{"compound": "TiHf2PtSe8", "space_group": "P2/m", "method": "r²SCAN+D3(BJ)", "remark": "doubtful: the cell and its end members may not have kept one structure", "energy of mixing from TiPt3Se8 and TiHf3Se8 in the P2/m structure [meV/atom]": 32.65}